compound; symmetry; theory; orbital contribution to the Co magnetic moment with spins oriented along the c axis [μ_B]; orbital moment per Co atom (M ∥ a) [μ_B]
Hf4CoCu; P4/mmm; r2SCAN+SOC; 0.054; 0.073